First-principles data

Q: What does r²SCAN give for Al on Hf's site next to interstitial Cu in monoclinic HfO2 in P21/c?
A: The metastable acceptor level (0/-1) above Ev is 4.78 eV and the metastable double acceptor level (-1/-2) above Ev is 4.03 eV.